Computed values

Compound	Theory	Total energy relative to the beta-tin structure [meV/atom]
fcc Sn	GFN1-xTB (tight binding)	-578.2